1. Al2Ba4NaB8O18Br3 [P4_2nm, no. 102]: r2SCAN shifted to the HSE06 gap n(0) 1.71, optical dielectric constant 2.91, n at 589 nm 1.73, birefringence in the long-wavelength limit 0.011, birefringence value (Δn) at λ = 589 nm 0.011, Abbe number (νd) 53
2. Sc6SbP2Se3 [C2/m, no. 12]: r2SCAN volume-normalised absorption cross-section of a small spherical particle in water over 400–700 nm 14 μm²/μm³, volume-normalised absorption cross-section of a small spherical particle in water over 700–1350 nm 13 μm²/μm³